## Re (P63/mmc), Sc migration by the vacancy mechanism, on Re's site, paired with a vacancy of Re
RPBE on r2SCAN geometries results
remark: the same calculation in r2SCAN missed its lab check on differences between solutes
Q with thermal equilibrium vacancies: 4.19 eV
Ea for diffusion at constant cv: 1.06 eV

## As2Se3 glass, reaction As-As + HF → As-F + H-As of one molecule with one As-As bond, minimum over the sampled bonds of this type
r2SCAN+rVV10 results
remark: this method missed its lab check on reaction energies; a learned potential made the glass
energy of reaction from the separated gas molecule and glass, negative when energetically favored: -0.07 eV

## α-quartz SiO2, defect pair of a fluorine dopant on an oxygen site and hydrogen in an interstitial position, net magnetization 1 μB (q = +1), 0 μB (q = 0)
HSE06 hybrid DFT results
remark: one charge is never the lowest (negative U); from an extrapolated curve; such values missed their lab check
lattice relaxation energy in charge state +1, starting from the relaxed structure of charge state 0: 1.84 eV

## surface reaction MoO2Br2* + SiH3* ⟶ MoO2Br* + SiH3Br* on the Si-terminated Mo5Si3(110) slab
rev-vdW-DF2 results
remark: this method puts whole depositions too far uphill
reaction energy with each species adsorbed separately: 0.24 eV

## SiCl3CH3* dissociation to SiCl2CH3* and Cl* on C54-phase TiSi2(131) with mixed Si/Ti termination (indexed with a < b < c)
rev-vdW-DF2 results
stretched Si-Cl bond length in the TS geometry (bond breaking): 2.22 Å
magnitude of the imaginary frequency at the transition state in the rigid-slab approximation: 122 cm^-1
q_ads(TS), net Bader charge: -0.31 e
E_ZPE(TS) − E_ZPE(IS): -0.02 eV

## HfZrO4 (Pc), Ga on Hf's site next to W on Hf's site, polar orthorhombic phase, Hf and Zr in alternate (001) planes, charge -1, spin 1, about C1 symmetry, nucleus: Zr with 7 O at 2.08 to 2.29 Å, 3.38 Å from the atom with the most spin
DD-PBE0 on HSE06 geometries results
remark: not checked against measurements
⁹¹Zr quadrupole coupling constant CQ: 26.9 MHz

## MoS2, recoiling S atom, 2H polytype, bonded to 3 Mo, 150-atom cell at 0 K, at r2SCAN+rVV10's lattice, kicked along [0.7 0.3 -1 0.48], 31° from pointing at a bonded neighbour, on a line that passes 0.8 Å from the S atom 4.4 Å ahead
r2SCAN molecular dynamics results
maximum excursion d_max of the primary knock-on atom (PKA) following a recoil of 42.8 eV: 5.15 Å
maximum excursion d_max of the primary knock-on atom (PKA) following a recoil of 46.9 eV: 5.71 Å
maximum excursion d_max of the primary knock-on atom (PKA) following a recoil of 51.4 eV: 6.92 Å

## bare Cu(110) surface, surface Cu atom (bonded to 2 H and 7 Cu; 0.2 Å above the adsorbate-free surface's top heavy atom) beside the adsorbed product of the step H2 → H* + H* (H2 dissociates at a bond to H), surface concentration Γ = 0.93 nm⁻²
r2SCAN+rVV10 results
remark: the product may have lower forms
Cu–H bond length: 1.64 Å
shortest Cu–Cu bond length: 2.48 Å
longest Cu–Cu bond length: 2.59 Å

## the gas-phase dissociative electron attachment e⁻ + RhCp(NH3) → Rh(NH3)⁻ (as loosely held pieces) + Cp
r2SCAN-D4//ωB97X-D3(BJ) results
remark: not checked against measurements
thermodynamic threshold (T = 0 K): 3.03 eV

## alpha-Bi2Se3, oxygen dopant on a selenium site, 6c Wyckoff site, 3 Bi neighbors, mean distance 2.85 Å
r2SCAN+rVV10 with HSE06 band edges results
remark: a lower state may be missing; this method missed its lab check
only stable charge state q: 0.00 e

## clean TiN(100), C atom (in C4H10AlO; bonded to 3 H and C; one of 2 alike) of the adsorbed product of the step AlMe2(OiPr) → AlMe(OiPr)* + Me*, surface concentration Γ = 0.86 nm⁻²
r2SCAN ΔSCF on r2SCAN+rVV10 geometries results
remark: not checked against measurements; the program warned about the relaxation's electronic state; the product may have lower forms
initial-state part of the C 1s shift (relative to C bonded to 3 H and C in gaseous AlMe2(OiPr), after adding the adsorbate-free surface's work function): 0.26 eV

## InGaZnO4 (R3m) doped with hydrogen to 4.9×10²⁰ atoms/cm³ (1% of the oxygen sites), crystal with Ga and Zn in separate layers, periodic array of neutral dopants, site beside 1 Ga and 3 Zn, at the undoped r2SCAN lattice
r2SCAN meta-GGA results
remark: not checked against measurements
average relative lattice constant change expected on relaxing the supercell: 0.058 %
eigenstrain along the c axis: 0.237 %
strain normal to the c axis if the cell were allowed to relax: -0.031 %
(Δa/a)/N_dopant: 1.18 Å³
computed band gap change due to dopant-induced lattice strain alone: -0.011 eV